Computed values

Crystal; System; Method; Remark; Core-level O 1s binding-energy shift (relative to its element's mean in the defect-free film) [eV]
amorphous mixed oxide of indium, gallium and zinc in the atomic proportions 3:2:1; "O atom (neighbours Ga at 1.82 Å (which has 4 O), In at 2.11 Å (5 O), In at 2.12 Å (6 O); 2.75 Å from the defect) at an O vacancy (charge +2; the missing O was bonded to 1 In and 2 Ga; nearest metals In at 2.2 Å, Ga at 2.4 Å, Ga at 3.2 Å, In at 3.7 Å and Ga at 3.8 Å)"; r2SCAN ΔSCF; "not checked against measurements; a learned potential made the glass; without the cell's charged background, about 0.2 eV higher per unit of positive charge"; 0.00